Simulation summary

formula & symmetry & system & theory & result \\
\hline
LaB2C2 & P4/mbm & - & MS-B86bl & enthalpy of formation -0.50 eV/atom \\
tetragonal WPtRh & P4/nmm & - & HSE06 & enthalpy of formation -0.10 eV/atom \\
Al3Zn2Sn & P4/mmm & - & optB86b-vdW & electronic DOS in a window of about ±0.2 eV centered on the Fermi energy 0.434 states/eV per atom \\
triclinic SrCuAgGeS$_{3}$Se & P1 & at 8 GPa & PBEsol & maximum distance from Cu to its first-shell neighbors 2.364 Å; volume change -11.60 % \\